DFT results

Crystal	Symmetry	System	Theory	Remark	Isotropic ¹⁷⁷Hf hyperfine coupling a [MHz]	Axial ¹⁷⁷Hf hyperfine coupling b (A∥ = a + 2b) [MHz]
monoclinic HfO2	P21/c	F on O's site next to Si on Hf's site, charge 0, spin 1/2, on the O site with 3 Hf at a mean 2.08 Å, about C1 symmetry, nucleus: Hf with 7 O at 2.03 to 2.24 Å, 3.48 Å from the atom with the most spin	PBEsol on HSE06 geometries	the isotropic part lacks core polarization	10.7	0.87